Computed values

V2Mo6MnFe (R3m, no. 160) by r²SCAN → largest site-resolved magnetic moment 2.91 μ_B, volume magnetization μ_0M 0.20 T, modulus of the electron spin polarization P(E_F) 3 %
NaNbO2 (P63/mmc, no. 194) by MPB, on r2SCAN+rVV10 with the gap of HSE06 → smallest distance between the centers of two waveguides for 633 nm light 468 nm
NiPtS2Cl2 (R-3m) by r2SCAN+rVV10 → modulus of rigidity (G) 22 GPa, tensile modulus 56 GPa
RhH3 (R-3c, no. 167) by r²SCAN → incompressibility 83 GPa
AlVS4 (I222, no. 23) by HSE06 → calculated E_g (direct) 1.80 eV
Cu3GeTaNb2O11 (C2/c) by r²SCAN → incompressibility 204 GPa
Mg2ZnF6 (P-31m, no. 162), temperature: 300 by Boltzmann equation in PET-MAD, on a structure that the potential relaxed and DFT didn't → relative coherence contribution to the lattice thermal conductivity at 300 K (BTE, machine-learned potential) 7.00 %, fraction of the scattering of heat-carrying phonons arising from four-phonon (4ph) processes at 300 K in a Boltzmann transport calculation with a machine learning interatomic potential (MLIP) 7.0 %, phonon mean free path at 50% cumulative lattice thermal conductivity at 300 K (BTE, machine-learning potential) 17.6 nm, lattice contribution to the a-axis thermal conductivity at 300 K (MLFF + BTE) 8.08 W/(m·K), lattice thermal conductivity κ_b at 300 K from BTE calculations with an ML potential 8.08 W/(m·K), c-axis κ_lat at 300 K from Boltzmann transport with a machine-learned force field 7.05 W/(m·K)
TaNi2B2 (I4/mmm, no. 139), (114) surface, no spin by PBEsol → E_surf 3.25 J/m²
InGaS2 (R3m, no. 160) by r²SCAN → modulus of rigidity (G) 14 GPa, tensile modulus 36 GPa
KTl6In7S14 (R-3, no. 148), temperature: 300 by Boltzmann equation in PET-MAD, on a structure that the potential relaxed and DFT didn't → fraction of the scattering of heat-carrying phonons arising from four-phonon (4ph) processes at 300 K in a Boltzmann transport calculation with a machine learning interatomic potential (MLIP) 13.7 %, phonon mean free path at 50% cumulative lattice thermal conductivity at 300 K (BTE, machine-learning potential) 2.4 nm, lattice contribution to the a-axis thermal conductivity at 300 K (MLFF + BTE) 0.98 W/(m·K), lattice thermal conductivity κ_b at 300 K from BTE calculations with an ML potential 0.98 W/(m·K), c-axis κ_lat at 300 K from Boltzmann transport with a machine-learned force field 0.72 W/(m·K)
Nb2Ge (I4/mcm, no. 140) by anisotropic Eliashberg theory in r2SCAN → anisotropic Eliashberg T_c (r2SCAN) 6.5 K; vs expt.: Nb2Ge (phase not stated): superconducting temperature = 1.9 K
HfP2O6 (P21) by r²SCAN → magnetic moment 0.00 μB per atom